First-principles data

Y4C7 [P21/c] (600 K) was studied in r2SCAN, where its median speed (heat carriers along the worst direction) equals 2.2 km/s and its median lifetime (heat carriers along the worst direction) equals 7.8 ps. MgAl2Se4 [I-42m] (at 600 K) was studied in r²SCAN+rVV10, where its median speed (heat carriers along the best direction) equals 1.8 km/s and its median lifetime (heat carriers along the best direction) equals 11 ps. HfS2 [R-3m] (at 300 K) was studied in r²SCAN+rVV10, where its median speed (heat carriers along the best direction) equals 2.5 km/s and its median lifetime (heat carriers along the best direction) equals 22 ps. CaGe(PO4)2 [C2/c] (at 300 K) was studied in r2SCAN, where its median speed (heat carriers along the worst direction) equals 2.2 km/s and its median lifetime (heat carriers along the worst direction) equals 6.0 ps. Within r²SCAN+rVV10, Au3F8 [P21/c] (300 K) is found to have a median speed (heat carriers along the worst direction) of 0.90 km/s and a median lifetime (heat carriers along the worst direction) of 9.8 ps. Within r2SCAN, Ca2ZnAsP [Cmc21] (at 600 K) is found to have a median speed (heat carriers along the best direction) of 2.2 km/s and a median lifetime (heat carriers along the best direction) of 3.5 ps. KGdPdO3 [C2/m] (at 300 K) was studied in r2SCAN, where its median speed (heat carriers along the best direction) equals 2.6 km/s and its median lifetime (heat carriers along the best direction) equals 11 ps. Within r²SCAN+rVV10, MnCsS3 [P-1] (300 K) is found to have a median speed (heat carriers along the best direction) of 1.3 km/s and a median lifetime (heat carriers along the best direction) of 3.1 ps. Within r2SCAN, BaAl4O7 [Pmn21] (at 300 K) is found to have a median speed (heat carriers along the best direction) of 1.8 km/s and a median lifetime (heat carriers along the best direction) of 1.6 ps. Within r²SCAN+rVV10, ScAsS3 [Pnma] (at 300 K) is found to have a median speed (heat carriers along the worst direction) of 1.7 km/s and a median lifetime (heat carriers along the worst direction) of 40 ps. Within r²SCAN+U+rVV10, VCsI3 [P63/mmc] (300 K) is found to have a median speed (heat carriers along the worst direction) of 1.0 km/s and a median lifetime (heat carriers along the worst direction) of 6.2 ps. Within r2SCAN, MoPt2-type Pt2W (300 K) is found to have a median speed (heat carriers along the best direction) of 1.4 km/s and a median lifetime (heat carriers along the best direction) of 15 ps. tungsten sulfide selenide (WSeS) [P-6m2] (600 K) was studied in r²SCAN+rVV10, where its median speed (heat carriers along the best direction) equals 2.3 km/s and its median lifetime (heat carriers along the best direction) equals 31 ps. gadolinium oxytelluride (Gd2O2Te) [I4/mmm] (600 K) was studied in r2SCAN, where its median speed (heat carriers along the worst direction) equals 1.8 km/s and its median lifetime (heat carriers along the worst direction) equals 4.3 ps. Within r²SCAN+rVV10, SnGaBa2As [P21/m] (300 K) is found to have a median speed (heat carriers along the worst direction) of 1.1 km/s and a median lifetime (heat carriers along the worst direction) of 20 ps. Within r²SCAN+rVV10, ZrSiTe4 [Cmc21] (at 600 K) is found to have a median speed (heat carriers along the best direction) of 1.5 km/s and a median lifetime (heat carriers along the best direction) of 11 ps. Within r²SCAN+rVV10, MnRbP [P4/nmm] (300 K) is found to have a median speed (heat carriers along the best direction) of 1.8 km/s and a median lifetime (heat carriers along the best direction) of 21 ps. PuNpNa2N4 [P2/m] (600 K) was studied in r2SCAN, where its median speed (heat carriers along the worst direction) equals 1.7 km/s and its median lifetime (heat carriers along the worst direction) equals 7.8 ps. Ga2Te5 [C2/m] (at 600 K) was studied in r²SCAN+rVV10, where its median speed (heat carriers along the best direction) equals 1.3 km/s and its median lifetime (heat carriers along the best direction) equals 6.8 ps. YKGeS4 [P21] (300 K) was studied in r²SCAN+rVV10, where its median speed (heat carriers along the best direction) equals 1.9 km/s and its median lifetime (heat carriers along the best direction) equals 6.3 ps. MnSnSe4 [P2/m] (at 600 K) was studied in r²SCAN+rVV10, where its median speed (heat carriers along the worst direction) equals 1.2 km/s and its median lifetime (heat carriers along the worst direction) equals 26 ps. RhOF [Pmmn] (300 K) was studied in r²SCAN+rVV10, where its median speed (heat carriers along the worst direction) equals 1.4 km/s and its median lifetime (heat carriers along the worst direction) equals 25 ps. Pd3Rb2S4 [Fmmm] (600 K) was studied in r2SCAN, where its median speed (heat carriers along the best direction) equals 1.5 km/s and its median lifetime (heat carriers along the best direction) equals 2.2 ps. orthorhombic GeS2 [Fdd2] (at 600 K) was studied in r²SCAN+rVV10, where its median speed (heat carriers along the best direction) equals 1.4 km/s and its median lifetime (heat carriers along the best direction) equals 2.7 ps.